Calculated properties

Calculations on an O atom (bonded to 2 In and 1 Ga; 4.00 Å from the defect) at interstitial H (charge -1; as a hydroxyl; nearest metals Ga at 2.4 Å, Ga at 2.4 Å, Zn at 2.5 Å, In at 3.1 Å and In at 3.2 Å) in amorphous phase of InGaZnO4 (3 K/ps quench) with r2SCAN (remark: such values missed their lab check; a learned potential made the glass; metals trap two of the electrons, and in HSE06 such forms are almost never as stable as charge +1; includes a lasting rearrangement of the glass) yield a ¹⁷O quadrupole coupling C_Q (eQV_zz/h) of 3.95 MHz and an electric-field-gradient (EFG) asymmetry η of 0.15.